At the TASK level, O vacancy in the vicinity of the a-HfO2/a-La2O3 interface (5.2 Å deep in the a-HfO2 layer measured from interface 2, bonded to 3 Hf) (remark: one site in one model; a metastable level in HSE06; includes a wider rearrangement of the stack; not converged with the cell's size; a lower structure may be missing; the same calculation in HSE06 missed its lab check) shows a (+2/+1) charge transition level above the VBM of amorphous La2O3 of 3.62 eV.
At the r2SCAN meta-GGA level, oxygen vacancy with 2 incorporated hydrogen atoms near the interface of amorphous La2O3 on amorphous SiO2 (0.5 Å from interface 1 on the amorphous La2O3 side) (remark: one site in one model; a metastable level in HSE06; its depth differs with its charge; the same calculation in HSE06 missed its lab check) shows a (+1/0) charge transition level above the VBM of amorphous La2O3 of 1.43 eV.